{"compound": "vacuum-separated ZrO2 (001) slab containing 6 cation planes and constructed from the antipolar orthorhombic structure (space group Pbca)", "system": "indexed on a 10.1 × 5.3 × 5.1 Å cell, clean surfaces, 1 Si substituting for Zr per 53 Å² cell, dopants in the subsurface cation layer", "method": "LDA on r2SCAN+rVV10 geometries", "remark": "not checked against measurements", "Si solution energy E_sol (α-cristobalite as source, monoclinic ZrO2 as by-product) [eV per Si]": 0.749, "change in the vacuum level difference across the slab relative to the undoped slab (surface closer to the dopants minus surface farther away) [eV]": 0.90}